| formula | functional | remark | result |
|---|---|---|---|
| TaN (10-11) [P-62m]/KO (111) interface | r2SCAN+rVV10 | this method failed a lab check: work of separation | ideal work of separation (W_sep) 0.65 J m-2 |
| P4/mmm MnPt(110) on P63mc ZnS(10-10) [4H polytype] | r2SCAN+rVV10 | this method failed a lab check: work of separation | ideal work of separation (W_sep) 1.52 J m-2 |
| P2/c LuTaO4(11-1) on P2/c InTaO4(11-1) | r2SCAN+rVV10 | - | ideal work of separation (W_sep) 2.61 J m-2; minimum atom–atom distance between film and substrate 1.98 Å; interface dipole -0.03 eV |
| Pt(111) on TiO2(110) (brookite structure) | r2SCAN+rVV10 | this method failed a lab check: a work of adhesion's change between two substrates | separation work 0.82 J m-2; interfacial work of adhesion (bounded above by 2γ of the metal) 0.82 J m-2; wetting angle 128 ° |
| ZnGeP2 (110)/AgAlS2 (110) interface | r2SCAN+rVV10 | - | ideal work of adhesion 0.86 J m-2; d_min across the interface 2.16 Å; interface dipole -0.19 eV |
| Fm-3m PrH2(110) on P42/ncm AuI(001) | r2SCAN+rVV10 | this method failed a lab check: work of separation | ideal work of separation (W_sep) 1.48 J m-2 |
| P41212 Ti5Si4(100) on Fm-3m LaH2(111) | r2SCAN+rVV10 | - | ideal work of separation (W_sep) 2.22 J m-2; minimum atom–atom distance between film and substrate 1.89 Å; ΔΦ (Ti5Si4 relative to LaH2) 1.34 eV |
| Ti5Al2C3 (0001)/MgSe (100) interface | r2SCAN+rVV10 | this method failed a lab check: work of separation | ideal work of separation (W_sep) 1.99 J m-2 |
| K (110)–KTaO3 (110) (cubic perovskite structure) interface | r2SCAN+rVV10 | this method failed a lab check: a work of adhesion's change between two substrates | separation work 0.79 J m-2; interfacial work of adhesion (bounded above by 2γ of the metal) 0.26 J m-2; wetting angle 0 ° |
| ZrW2 (110)/Co2FeAl (110) interface | r2SCAN+rVV10 | - | ideal work of separation (W_sep) 4.39 J m-2; minimum atom–atom distance between film and substrate 2.47 Å; ΔΦ (ZrW2 relative to Co2FeAl) -0.96 eV |
| Fd-3m HfW2(110) on F-43m ScAuSn(110) | r2SCAN+rVV10 | this method failed a lab check: work of separation | ideal work of separation (W_sep) 3.46 J m-2 |
| Cr2AlC (0001)/TiSe (10-10) interface | r2SCAN+rVV10 | - | ideal work of separation (W_sep) 3.03 J m-2; minimum atom–atom distance between film and substrate 2.36 Å; ΔΦ (Cr2AlC relative to TiSe) 0.79 eV |
| Al3Sc (111)–YF3 (001) (β-YF3 structure) interface | r2SCAN+rVV10 | this method failed a lab check: a work of adhesion's change between two substrates | separation work 0.69 J m-2; interfacial work of adhesion (bounded above by 2γ of the metal) 0.69 J m-2; wetting angle 123 ° |
| BaAg5 (0001)/ScAl3N4 (010) [wurtzite (11-20)] interface | r2SCAN+rVV10 | this method failed a lab check: work of separation | ideal work of separation (W_sep) 1.11 J m-2 |
| TiC (100)/Er (0001) interface | r2SCAN+rVV10 | - | ideal work of separation (W_sep) 3.01 J m-2; minimum atom–atom distance between film and substrate 2.39 Å; ΔΦ (TiC relative to Er) 1.19 eV |
| Pd (100)/Ba2ZnN2 (001) interface | r2SCAN+rVV10 | this method failed a lab check: work of separation | ideal work of separation (W_sep) 1.61 J m-2 |
| In (101)–GaN (10−10) (wurtzite structure) interface | r2SCAN+rVV10 | this method failed its lab check | separation work 1.25 J m-2; interfacial work of adhesion (bounded above by 2γ of the metal) 1.03 J m-2; wetting angle 0 ° |
| Ba2PdF6 (100)/FeGa3 (001) interface | r2SCAN+rVV10 | - | ideal work of separation (W_sep) 0.80 J m-2; minimum atom–atom distance between film and substrate 1.92 Å; interface dipole 0.67 eV |
| NaNO3 (10-11)/HfO2 (011) [Pbca] interface | r2SCAN+rVV10 | - | ideal work of separation (W_sep) 1.12 J m-2; minimum atom–atom distance between film and substrate 2.21 Å; interface dipole -0.64 eV |
| hexagonal Co (10-10)/FeCo (110) interface | r2SCAN+rVV10 | - | ideal work of separation (W_sep) 4.66 J m-2; minimum atom–atom distance between film and substrate 2.26 Å; ΔΦ (Co relative to FeCo) -0.16 eV |
| K2PtCl6 (110)/TiCoSb (110) interface | r2SCAN+rVV10 | - | ideal work of separation (W_sep) 1.81 J m-2; minimum atom–atom distance between film and substrate 2.26 Å; interface dipole 0.94 eV |
| Al2Ge2O7 (11-1)/CsAu (110) interface | r2SCAN+rVV10 | - | ideal work of separation (W_sep) 0.46 J m-2; minimum atom–atom distance between film and substrate 2.42 Å; interface dipole 1.58 eV |
| P-3m1 Ti2O(0001) on Pnma SrZnO2(001) | r2SCAN+rVV10 | this method failed a lab check: work of separation | ideal work of separation (W_sep) 4.24 J m-2 |
| NbO (110)/Cu6Sn5 (100) interface | r2SCAN+rVV10 | - | ideal work of separation (W_sep) 2.08 J m-2; minimum atom–atom distance between film and substrate 2.18 Å; ΔΦ (NbO relative to Cu6Sn5) -2.02 eV |
| Pm-3n W(111) on R3m InSe(0001) | r2SCAN+rVV10 | this method failed a lab check: work of separation | ideal work of separation (W_sep) 2.21 J m-2 |
| MnSe (100)/BaO (100) interface | r2SCAN+rVV10 | - | ideal work of separation (W_sep) 0.91 J m-2; minimum atom–atom distance between film and substrate 2.01 Å; interface dipole 3.45 eV |
| VB2 (10-11)/AlTi4N3 (0001) interface | r2SCAN+rVV10 | - | ideal work of separation (W_sep) 4.85 J m-2; minimum atom–atom distance between film and substrate 2.14 Å; ΔΦ (VB2 relative to AlTi4N3) -0.16 eV |
| PrMg (100)/TbAs (100) interface | r2SCAN+rVV10 | - | ideal work of separation (W_sep) 1.45 J m-2; minimum atom–atom distance between film and substrate 2.96 Å; ΔΦ (PrMg relative to TbAs) -1.39 eV |
| CdSiAs2 (110)/MgGeP2 (110) interface | r2SCAN+rVV10 | - | ideal work of adhesion 1.72 J m-2; d_min across the interface 2.24 Å; interface dipole 0.09 eV |
| cubic CdSe (110)/CuAlTe2 (110) interface | r2SCAN+rVV10 | - | ideal work of adhesion 1.01 J m-2; d_min across the interface 2.39 Å; interface dipole -0.08 eV |
| Im-3m Mo(110) on Pm-3m Po(110) | r2SCAN+rVV10 | - | ideal work of separation (W_sep) 2.64 J m-2; minimum atom–atom distance between film and substrate 2.76 Å; ΔΦ (Mo relative to Po) 0.15 eV |
| InP (110)/Ge (110) interface, fit 3 | r2SCAN+rVV10 | - | ideal work of adhesion 1.55 J m-2; d_min across the interface 2.37 Å; interface dipole 0.00 eV |